Compound  System  Theory  Greatest force pulling the fragment of 1 Al and 1 Cl back [eV/Å]  Rise of the fragment of 1 Al and 1 Cl at the greatest force [Å]  Angle of its flight from the normal (as the fragment of 1 Al and 1 Cl comes clear) [degrees]  Kinetic energy of its lateral motion (as the fragment of 1 Al and 1 Cl comes clear) [eV]  Kinetic energy of its rotation and vibration (as the fragment of 1 Al and 1 Cl comes clear) [eV]  Kinetic energy of the slab (as the fragment of 1 Al and 1 Cl comes clear) [eV]
Cl/Al(111) at a coverage of 10.9 atoms/nm²  recoil ejection of AlCl from the surface, kick along the outward normal to the group fragment of 1 Al and 1 Cl as a whole with ligands that it shared with its neighbours, which has 7 Al-Al and 1 Cl-Al bonds to the surface and whose Al lies 5.66 Å below the highest atom, 0.83 nm² cell at 0 K, one trajectory after a recoil of 3.125 eV  r²SCAN molecular dynamics  1.29  0.51  6  0.00  0.04  0.47